First-principles data

Calculations on the reaction O-H* + Si2H6 → O-SiH3* + SiH4 (first ligand exchange) on a-SiO<sub>2</sub> with 4.1 OH/nm² (surface supercell of 1.45 nm²) with transition-state theory on ωB97M-V//r2SCAN+rVV10 (remark: r2SCAN+rVV10 missed its lab check on barriers; one patch of a glass that a learned potential made) yield a log10 of the rate of crossing the barrier in s⁻¹ (from the gas at 1 Torr, per free site, 100 °C) of -17.7, a log10 of the rate of crossing the barrier in s⁻¹ (from the gas at 1 Torr, per free site, 200 °C) of -13.7, a log10 of the rate of crossing the barrier in s⁻¹ (from the gas at 1 Torr, per free site, 300 °C) of -11.0, a log10 of the rate of crossing the barrier in s⁻¹ (from the gas at 1 Torr, per free site, 400 °C) of -9.1, a log10 of the rate constant of crossing the barrier in s⁻¹ (from the adsorbed state, 100 °C) of -14.1 and a log10 of the rate constant of crossing the barrier in s⁻¹ (from the adsorbed state, 200 °C) of -8.7.

Calculations on the etch step (*Ge)(*GeH)(*Si)Si(OH) + HBr(g) → (*Ge)(*GeH)(*Si)SiBr + H2O(g) (HBr replacing OH) on Si0.5Ge0.5(100), with OH on each dimer's Si and H on its Ge, on alternate sides of the row (at the Si that starts bonded to O at 1.66, Si at 2.36, Ge at 2.40 and Ge at 2.47 Å, whose 1.66 Å bond breaks, 1.22 nm² cell) with transition-state theory on HSE06-D3(BJ)//r2SCAN+rVV10 with a ωB97M-V cluster correction (remark: r2SCAN+rVV10 missed its lab check on barriers; one random arrangement of the alloy) yield a log10 of the rate of crossing the barrier in s⁻¹ (from the gas at 1 Torr, per free site, 25 °C) of -4.4, a log10 of the rate of crossing the barrier in s⁻¹ (from the gas at 1 Torr, per free site, 250 °C) of -1.7, a log10 of the rate of crossing the barrier in s⁻¹ (from the gas at 1 Torr, per free site, 600 °C) of -0.1, a log10 of the rate constant of crossing the barrier in s⁻¹ (from the adsorbed state, 25 °C) of -0.5, a log10 of the rate constant of crossing the barrier in s⁻¹ (from the adsorbed state, 250 °C) of 4.9 and a log10 of the rate constant of crossing the barrier in s⁻¹ (from the adsorbed state, 600 °C) of 7.8.

Calculations on the etch step (*Si)3SiH + Cl2(g) → (*Si)3SiCl + HCl(g) (Cl2 replacing H) on Si(111) terminated with one H per outermost Si atom (cell area 1.15 nm²) with transition-state theory on HSE06-D3(BJ)//r2SCAN+rVV10 with a CCSD(T) cluster correction (remark: r2SCAN+rVV10 missed its lab check on barriers; a lower path may exist) yield a log10 of the rate of crossing the barrier in s⁻¹ (from the gas at 1 Torr, per free site, 25 °C) of -7.3, a log10 of the rate of crossing the barrier in s⁻¹ (from the gas at 1 Torr, per free site, 250 °C) of -2.8, a log10 of the rate of crossing the barrier in s⁻¹ (from the gas at 1 Torr, per free site, 600 °C) of -0.3, a log10 of the rate constant of crossing the barrier in s⁻¹ (from the adsorbed state, 25 °C) of 0.3 and a log10 of the rate constant of crossing the barrier in s⁻¹ (from the adsorbed state, 250 °C) of 5.6.

Calculations on the reaction N-H* + AlMe3 → N-AlMe2* + CH4 (first ligand exchange) on β-Si3N4(0001) with 6.0 NH2 and 6.0 NH per nm² (1.50 nm² cell) with transition-state theory on ωB97M-V//r2SCAN+rVV10 (remark: r2SCAN+rVV10 missed its lab check on barriers) yield a log10 of the rate of crossing the barrier in s⁻¹ (from the gas at 1 Torr, per free site, 300 °C) of 0.1, a log10 of the rate of crossing the barrier in s⁻¹ (from the gas at 1 Torr, per free site, 400 °C) of 0.0, a log10 of the rate constant of crossing the barrier in s⁻¹ (from the adsorbed state, 100 °C) of -4.4, a log10 of the rate constant of crossing the barrier in s⁻¹ (from the adsorbed state, 200 °C) of -0.8, a log10 of the rate constant of crossing the barrier in s⁻¹ (from the adsorbed state, 300 °C) of 1.6 and a log10 of the rate constant of crossing the barrier in s⁻¹ (from the adsorbed state, 400 °C) of 3.2.